When a (221) slab of YPd₄Si₂ (P4₂/mnm, #136) is calculated with r2SCAN, the E_surf is 1.54 J m-2.
When the (0001) surface of Zr6O (P-31m) is calculated with r2SCAN, the E_surf is 1.66 J m-2.
We ran r2SCAN on the (33-1) surface of CdZn2S3 (Cc) and found that its E_surf is 0.51 J m-2.
We ran r2SCAN on a (3-1-21) slab of Ra₁₂CaAu₇ (R-3, #148) and found that its E_surf is 0.33 J m-2.
When a (21-30) slab of Ba₃N (P6₃/mcm, #193) is calculated with r2SCAN+rVV10, the E_surf is 0.30 J m-2.
When a (061) slab of Ba₂YInTe₅ (Cmc2₁, #36) is calculated with r2SCAN (remark: may be polar), the E_surf is 0.42 J m-2.
When a (211) slab of C15b Laves phase MgCu₄Sn is calculated with r2SCAN, the E_surf is 1.42 J m-2.
When the (103) surface of CoAlO3 (P21/m) (no spin) is calculated with r2SCAN+U+rVV10, the E_surf is 0.97 J m-2.
We ran r2SCAN on a (011) slab of Fe₄Pd (Fmmm, #69) and found that its E_surf is 2.02 J m-2.
When a (10-10) slab of GdMgPt (P-62m, #189) is calculated with r2SCAN, the E_surf is 1.19 J m-2.
We ran r2SCAN+rVV10 on a (310) slab of Si₇C (P-43m, #215) and found that its E_surf is 1.41 J m-2.
We ran r2SCAN+rVV10 on the (100) surface of Cu2BeSnTe4 (I-4) and found that its E_surf is 0.64 J m-2.
We ran r2SCAN+rVV10 on a (321) slab of A15 Mo₃Pt and found that its E_surf is 3.27 J m-2.
We ran r2SCAN on the (001) surface of Hf2MnSi2 (C2/m) and found that its E_surf is 2.12 J m-2.
When the (031) surface of LiIr3 (Imm2) is calculated with r2SCAN, the E_surf is 2.49 J m-2.
When the (231) surface of FeIr4 (I4/m) is calculated with r2SCAN+rVV10, the E_surf is 3.16 J m-2.
We ran r2SCAN on a (10-10) slab of Sc₂BiTe (P6₃/mmc, #194) and found that its E_surf is 0.63 J m-2.
We ran r2SCAN+rVV10 on a (001) slab of EuNi₂Sb₂ (I4/mmm, #139) and found that its E_surf is 0.98 J m-2.
When a (10-14) slab of Ba₂BiSbO₆ (R-3, #148) is calculated with r2SCAN+rVV10, the E_surf is 0.90 J m-2.
When the (100) surface of Ga3(NO2)4(NO3)16As (I-4) is calculated with r2SCAN+rVV10, the E_surf is 0.21 J m-2.
We ran r2SCAN+rVV10 on a (10-10) slab of La₃CuSiS₇ (P6₃, #173) and found that its E_surf is 0.82 J m-2.
In the lab, TiC (Fm-3m) shows a mean surface energy of 1.19 J/m² (face). We ran r2SCAN on a (100) slab of rock-salt TiC and found that its E_surf is 1.78 J m-2.
When a (210) slab of Ac₂InTe (P4/mmm, #123) is calculated with r2SCAN, the E_surf is 0.66 J m-2.
When a (112) slab of scheelite-type LaAsO₄ is calculated with r2SCAN, the E_surf is 0.89 J m-2.